The (110) surface of AgVOF4 [P21/c] was studied in DFT-r2SCAN, where its surface energy equals 0.2 J/m². The (310) surface of ordered CdGeAs1.5P0.5 [C2, No. 5] was studied in r2SCAN+rVV10, where its surface energy equals 0.8 J/m². Within r2SCAN+rVV10, the (101) surface of BeSiSb2 [I-42d, No. 122] is found to have a surface energy of 0.9 J/m². Within DFT-r2SCAN, the (001) surface of La3Al2Sn2 [Immm, No. 71] is found to have a surface energy of 0.6 J/m². Within DFT-r2SCAN, the (110) surface of CuCdAlTe3 [I-42d] is found to have a surface energy of 0.3 J/m². The (010) surface of NiIr7N16 [P1, No. 1] (nonmagnetic calculation) was studied in DFT-r2SCAN, where its surface energy equals 1.3 J/m². The (10-11) surface of SrGeTeO6 [P312, No. 149] was studied in DFT-r2SCAN (remark: may be polar), where its surface energy equals 1.0 J/m². The (100) surface of Nb4Ru [C2/m, No. 12] was studied in DFT-r2SCAN, where its surface energy equals 2.6 J/m². Within DFT-r2SCAN, the (20-21) surface of Hf2NiAl3 [P63/mmc] is found to have a surface energy of 1.9 J/m². Within DFT-r2SCAN, the (201) surface of Fe2Rh5Si [Pbam, No. 55] is found to have a surface energy of 2.2 J/m². The (310) surface of Zr3Si [P42/n, No. 86] was studied in DFT-r2SCAN, where its surface energy equals 2.0 J/m². The (310) surface of Ta3Ga2N [P4132, No. 213] was studied in r2SCAN+rVV10, where its surface energy equals 2.4 J/m². Within DFT-r2SCAN, the (10-11) surface of GdFe4B [P6/mmm, No. 191] is found to have a surface energy of 2.2 J/m². The (11-22) surface of GdCo3B2 [P6/mmm] was studied in DFT-r2SCAN, where its surface energy equals 2.4 J/m². The (130) surface of Ca2BiVO6 [Cmc21, No. 36] was studied in DFT-r2SCAN, where its surface energy equals 0.6 J/m². Within DFT-r2SCAN, the (010) surface of Sr2FeN2 [P-1, No. 2] (remark: may be polar) is found to have a surface energy of 0.9 J/m².